## TaCo5 (space group P-62m, No. 189)
EAM (force field) results
remark: without LO-TO splitting
ω_max(Γ): 311 1/cm

## Ru3Ni (space group P4/mmm)
PET-OMat-S (machine-learned potential) results
VRH shear modulus G: 141.1 GPa
modulus of elasticity (Hill average): 358.6 GPa
Voigt-Reuss-Hill Poisson ratio ν_VRH: 0.271
aggregate compressional wave velocity V_P: 6.260 km s⁻¹
aggregate shear-wave velocity V_S: 3.510 km s⁻¹
Debye temperature derived from elastic moduli: 493.1 K

## Ga4TiO8 (space group C2/m), at 4 GPa
DFT-r2SCAN results
calculated band gap E_g: 3.1 eV

## Ba2BiI (space group R-3m, No. 166)
PET-OMAD-S (machine-learned potential) results
VRH shear modulus G: 10.95 GPa
modulus of elasticity (Hill average): 27.60 GPa
C11: 37.99 GPa
C12: 12.90 GPa
C13: 13.12 GPa
C33: 23.26 GPa